hydroxylated α-Al2O3(0001), with 15.3 bridging OH per nm², O atom (bonded to W) of intact adsorbed WOF4, coverage 0.73 per nm² by r²SCAN ΔSCF on r²SCAN+rVV10 geometries (remark: its lab check passed, but had no case like this) → O 1s initial-state shift vs. the substrate line 2.99 eV
Si(111)–OH (one Si–OH bond on each surface Si), O atom (in ClMoO2; bonded to Mo; accepting an H bond from O; one of 2 alike) of the adsorbed product of the step O-H* + MoO2Cl2 → O-MoO2Cl* + HCl, θ = 0.87 nm⁻² by r²SCAN ΔSCF on r²SCAN+rVV10 geometries (remark: not checked against measurements; an idealized termination; the product may have lower forms) → ΔBE_initial(O 1s) vs. O bonded to Mo in MoO2Cl2(g) -0.77 eV
model structure 4 for the SiO2-on-Si(001) system, O atom (bonded to 2 Si at 1.63 to 1.64 Å with an angle of 138°; 3.2 Å from the defect's centre; 0.1 Å into the Si from the interface) at a Si dangling bond (backed by three Si, a centre of the Pb family) (charge 0; spin moment 1 μB; 1.3 Å into the Si from the interface) in a stack by PBEsol ΔSCF on HSE06 geometries (remark: atoms' shifts narrowly missed their lab check; one small model of the interface) → O 1s core-level shift in the initial-state approximation, with respect to the same atom in the absence of the defect 0.01 eV, O 1s ΔBE, final-state part (with defect minus without, same atom) -0.15 eV
HfO2/nitrided SiO2 on Si(001), O atom (bonded to 2 Si at 1.65 to 1.66 Å with an angle of 142°; 1.7 Å from the defect's centre; 0.1 Å into the amorphous SiO2 from the Si/SiO2 interface at the channel's upper face) at a Si dangling bond (backed by two Si and one O) (charge 0; spin moment 1 μB; 0.4 Å into the Si from the Si/SiO2 interface at the channel's upper face) in a stack by PBEsol ΔSCF on HSE06 geometries (remark: atoms' shifts narrowly missed their lab check; one small model of the interface) → O 1s core-level shift in the initial-state approximation, with respect to the same atom in the absence of the defect 0.11 eV, O 1s ΔBE, final-state part (with defect minus without, same atom) -0.19 eV
α-SiO2(0001) (quartz) with 9.7 geminal Si–OH groups per nm², surface O atom (bonded to H, and to O of the adsorbate; accepting an H bond from O, donating an H bond to O; 0.1 Å above the adsorbate-free surface's top heavy atom) beside reacted atomic O (turned into HO2 (with OH from the slab, on Si)), θ = 0.70 nm⁻² by r²SCAN ΔSCF on r²SCAN+rVV10 geometries (remark: its lab check passed, but had no case like this; other products may be lower) → O 1s initial-state shift vs. the substrate line 1.46 eV
hydroxylated h-La2O3(0001) with 10.0 OH nm⁻², surface O atom (bonded to H and 2 La; accepting an H bond from O; level with the surface's top heavy atom) by r²SCAN ΔSCF on r²SCAN+rVV10 geometries (remark: its lab check passed, but had no case like this; one of several forms of this termination; the surface is metastable, as it has a lower form; the substrate's O line converged slowly) → O 1s initial-state shift vs. the substrate line 0.72 eV
4H-SiC(0001) surface functionalized with one OH at each top-layer Si site, O atom (in ClMoO2; bonded to Mo; accepting an H bond from O; one of 2 alike) of the adsorbed product of the step O-H* + MoO2Cl2 → O-MoO2Cl* + HCl, θ = 1.02 nm⁻² by r²SCAN ΔSCF on r²SCAN+rVV10 geometries (remark: not checked against measurements; an idealized termination; the product may have lower forms) → ΔBE_initial(O 1s) vs. O bonded to Mo in MoO2Cl2(g) -1.55 eV
NH2/NH-terminated a-Si3N4 (4.3 NH2 nm⁻², 4.3 NH nm⁻²), O atom (in O2; bonded to O, and to N of the surface) of reacted O2 (split into O (on N) and O (on Si)), θ = 0.86 nm⁻² by r²SCAN ΔSCF on r²SCAN+rVV10 geometries (remark: not checked against measurements; one small patch, and a learned potential made the glass; the surface is metastable, as it has a lower form; other products may be lower) → initial-state term of ΔEB(O 1s) relative to O attached to 2 H in H2O gas 1.42 eV
a-SiO2-coated a-InGaZnO4 (model structure 2), O atom (bonded to 1 H at 0.97 Å and 2 Ga at 1.95 Å; bonded to the added H; 4.1 Å into the amorphous InGaZnO4 from the interface) at N on O's site with added H (charge +4; spin moment 2 μB; 2.6 Å into the amorphous InGaZnO4 from the interface) in a stack by PBEsol ΔSCF on HSE06 geometries (remark: atoms' shifts narrowly missed their lab check; one small model of the interface; includes a wider rearrangement of the stack) → initial-state part of ΔEB(O 1s) w.r.t. the mean EB of interior sites in amorphous InGaZnO4 with the defect absent 2.33 eV, screening contribution to the O 1s binding-energy shift with respect to the average inside the a-InGaZnO4 without the defect 0.71 eV
ZnO, Ag_Zn–S_O center, charge +3, atom: O with 1 S at 1.62 Å and 1 Zn at 2.14 Å, 1.6 Å from the defect by r²SCAN ΔSCF (remark: such values missed their lab check) → initial-state term of ΔEB(O 1s) (defective minus perfect crystal) 3.07 eV
(001)-oriented monoclinic HfO2 on amorphous SiO2, O atom (bonded to 1 Si at 1.67 Å and 2 Hf at 2.10 to 2.11 Å; 2.3 Å from the defect's centre; 0.3 Å into the monoclinic HfO2 from the interface) at an O vacancy (charge +1; spin moment 1 μB; 2.6 Å into the monoclinic HfO2 from the interface) in a stack by PBEsol ΔSCF on HSE06 geometries (remark: atoms' shifts narrowly missed their lab check; one small model of the interface) → O 1s core-level shift in the initial-state approximation, with respect to the same atom in the absence of the defect 0.78 eV, O 1s ΔBE, final-state part (with defect minus without, same atom) -0.16 eV
bare, unpassivated amorphous InGaZnO4, O atom (bonded to Ru, and to Zn of the surface) of intact adsorbed RuO4, θ = 0.86 nm⁻² by r²SCAN ΔSCF on r²SCAN+rVV10 geometries (remark: its lab check passed, but had no case like this; one small patch, and a learned potential made the glass) → O 1s initial-state shift vs. the substrate line 2.09 eV
hydroxyl-covered monoclinic ZrO2(-111) with a bridging OH density of 4.5 × 10¹⁴ cm⁻², O atom (in HO2; bonded to H and O, and to Zr of the surface; donating an H bond to O) of reacted H2O2 (split into HO2 (on Zr) and H (on O)), θ = 0.75 nm⁻² by r²SCAN ΔSCF on r²SCAN+rVV10 geometries (remark: its lab check passed, but had no case like this; other products may be lower) → O 1s initial-state shift vs. the substrate line 2.64 eV
structural model 2 of the SiO2 film on Si3N4, O atom (bonded to 2 Si at 1.69 to 1.70 Å with an angle of 115°; 2.3 Å from the defect's centre; 2.1 Å into the amorphous Si3N4 from the interface) at a Si dangling bond (backed by three N) (charge 0; spin moment 1 μB; 2.3 Å into the amorphous Si3N4 from the interface) in a stack by PBEsol ΔSCF on HSE06 geometries (remark: atoms' shifts narrowly missed their lab check; one small model of the interface; includes this model's interface dipole) → initial-state part of ΔEB(O 1s) w.r.t. the mean EB of interior sites in amorphous SiO2 with the defect absent 0.20 eV, screening contribution to the O 1s binding-energy shift with respect to the average inside the a-SiO2 without the defect -0.93 eV
pristine AlN(10-10), O atom (bonded to Mo) of intact adsorbed MoO2Cl2, θ = 1.08 nm⁻² by r²SCAN ΔSCF on r²SCAN+rVV10 geometries (remark: not checked against measurements; partly dissociated, with a bond stretched by over 18%; at best metastable, as a reacted form is lower) → ΔBE_initial(O 1s) vs. O bonded to Mo in MoO2Cl2(g) -0.43 eV
beta-Ga2O3 [C2/m], interstitial O next to interstitial O, charge +2, on the O site with 3 Ga at 1.84 to 1.94 Å, atom: O with 2 O at 1.42 to 1.44 Å and 1 Ga at 2.15 Å, part of the defect by r²SCAN ΔSCF (remark: such values missed their lab check) → initial-state component of the O 1s XPS chemical shift, referenced to the mean of all oxygen sites in the defect-free crystal 6.03 eV
bixbyite Y2O3 exposing an adsorbate-free (111) plane, O atom (in ClMoO2; bonded to Mo, and to Y of the surface) of reacted MoO2Cl2 (split into ClMoO2 (on O and Y) and Cl (on Y)), θ = 0.52 nm⁻² by r²SCAN ΔSCF on r²SCAN+rVV10 geometries (remark: its lab check passed, but had no case like this; other products may be lower) → O 1s initial-state shift vs. the substrate line 1.28 eV
adsorbate-free Rh (111) facet, O atom (in C2CoNO3; bonded to N) of reacted Co(CO)3(NO) (split into C2CoNO3 (on Rh) and CO (on Rh)), θ = 1.01 nm⁻² by r²SCAN ΔSCF on r²SCAN+rVV10 geometries (remark: not checked against measurements; other products may be lower) → O 1s initial-state shift vs. N-bound O in Co(CO)3(NO)(g), adsorbate-free surface work function added 0.07 eV
pristine NiAl(110), O atom (bonded to C and Si, and to Al of the surface) of intact adsorbed SiMe3(OMe), θ = 1.08 nm⁻² by r²SCAN ΔSCF on r²SCAN+rVV10 geometries (remark: not checked against measurements) → initial-state part of the O 1s shift (relative to O bonded to C and Si in gaseous SiMe3(OMe), after adding the adsorbate-free surface's work function) 2.73 eV
bare Ge(100) slab with p(2×2) dimer buckling, O atom (bonded to C, and to Ge of the surface) of intact adsorbed HCOOH, θ = 0.78 nm⁻² by r²SCAN ΔSCF on r²SCAN+rVV10 geometries (remark: not checked against measurements) → ΔBE_initial(O 1s) vs. O bonded to C in HCOOH(g) 2.04 eV